{"compound": "Zn2Cu2Ni", "space_group": "No. 139", "system": "(001) surface, nonmagnetic calculation", "method": "r2SCAN", "surface energy γ [J m⁻²]": 1.5}
{"compound": "Ti3Zn4Ge3O16", "space_group": "No. 155", "method": "DD-RSH-CAM with spin-orbit coupling", "calculated DD-RSH-CAM direct–fundamental gap difference E_g,dir − E_g [eV]": 0.03}